Computed values

Compound	Space group	Case	Method	Remark	Result
monoclinic HfO2(001) on amorphous SiO2	-	O atom (bonded to 1 H at 0.96 Å, 1 Si at 1.83 Å and 1 Hf at 2.19 Å; bonded to the added H; 0.7 Å into the amorphous SiO2 from the interface) at interstitial H (charge +1; 1.5 Å into the amorphous SiO2 from the interface) in a stack	HSE06 ΔSCF	atoms' shifts narrowly missed their lab check; one small model of the interface; includes this model's interface dipole	core-level O 1s binding-energy shift (relative to the mean line inside the monoclinic HfO2 without the defect) 2.40 eV
alpha-Al2O3	-	cobalt at an interstitial site, net spin 0 μB at charge +3 and 1 μB at charge +2, in a metastable form at charge +2	DFT (r2SCAN)	such values missed their lab check	emission width at 0 K (electron capture at charge +3) 0.80 eV
monoclinic Hf0.5Zr0.5O2 (P21/c) alloyed with Ti at 9.38% of the metal sites	-	stress-free, one quasi-random Zr15Hf14Ti3O64 cell	DFT (PBEsol)	-	mean static permittivity (at fixed strain) 21.0; lowest principal static permittivity (at fixed strain) 16.7; middle principal static permittivity (at fixed strain) 21.9; highest principal static permittivity (at fixed strain) 24.4
Ru	P63/mmc	Co solute–vacancy exchange jump into a neighboring Ru site, 2.7 Å jump with fractional vector 1, 1, 0	DFT (PBEsol)	not checked against measurements	energy barrier 1.75 eV
a-InGaZnO4 (cooling rate 3 K/ps)	-	O atom (bonded to 1 Ga and 2 Zn; 3.42 Å from the defect) at interstitial H (charge +1; as a hydroxyl; nearest metals Zn at 2.3 Å, Ga at 2.4 Å, In at 2.5 Å, In at 2.8 Å and Zn at 3.0 Å)	LAK on r2SCAN geometries	such values missed their lab check; a learned potential made the glass; includes a lasting rearrangement of the glass	quadrupole coupling C_Q of ¹⁷O 3.10 MHz
amorphous Ga-Zn oxide (Ga:Zn = 1:2)	-	O atom (bonded to 2 Ga and 1 Zn; to 3 Ga without the defect; 3.82 Å from the defect) at interstitial H (charge -1; as a hydroxyl; nearest metals Ga at 2.3 Å, Zn at 2.4 Å, Ga at 2.7 Å, Ga at 2.8 Å and Zn at 2.9 Å)	LAK on r2SCAN geometries	such values missed their lab check; a learned potential made the glass; metals trap two of the electrons, and in HSE06 such forms are almost never as stable as charge +1	quadrupole coupling C_Q of ¹⁷O 5.91 MHz
appearance of O⁺ from gaseous SiOI2 under electron impact (co-products: SiI2 + 2 e⁻)	-	-	PBE0-D3(BJ)//ωB97X-D3(BJ)	not checked against measurements	thermochemical threshold energy at 0 K 19.19 eV
β-Si3N4(0001) with NH2 and NH coverages of 6.0 and 6.0 nm⁻²	-	band of the antisymmetric N-H stretch of NH2 bonded to Mo (mixed with the antisymmetric N-H stretch of NH2 bonded to Si; one mode per cell) at the reacting site after the step N-MoF5* + NH3 → N-MoF4(NH2)* + HF (earlier: MoF6 binds at N-H and loses F as HF; one surface proton had also moved), 1.5 nm² cell	rev-vdW-DF2	such values missed their lab check in r2SCAN+rVV10; the product may have lower forms	harmonic wavenumber 3507 cm-1